Calculated properties

r²SCAN + SOC gives Sr2SiS8O28 [P21/c, no. 14] an Eg (r2SCAN+SOC) of 5.96 eV.
r²SCAN + SOC predicts that AgInAl4Se8 [C2, no. 5] has an Eg (r2SCAN+SOC) of 1.20 eV.